Crystal	Space group	Case	Functional	Remark	Result
gaseous CH2	-	name: methylene	binary-encounter-Bethe (BEB) theory on G0W0 levels//ωB97X-D3(BJ)	not checked against measurements	total electron-impact ionization cross section at 100 eV 2.80 Å²; total electron-impact ionization cross section at 200 eV 2.19 Å²; total electron-impact ionization cross section at 500 eV 1.27 Å²; total electron-impact ionization cross section at 1000 eV 0.763 Å²
orthorhombic ZnMgO2	Pmc2_1, #26	manganese substitutional on magnesium, an ordered alloy	HSE06 hybrid DFT	this method missed its lab check on levels	zero phonon line (electron capture at charge +1) 2.20 eV; relaxation energy (electron capture at charge +1) 1.35 eV; mean phonon energy (electron capture at charge +1) 73 meV; lower bound on the Huang Rhys factor (electron capture at charge +1) 18.5; classical barrier to nonradiative capture (electron capture at charge +1) 0.13 eV; emission peak if radiative (electron capture at charge +1) 0.85 eV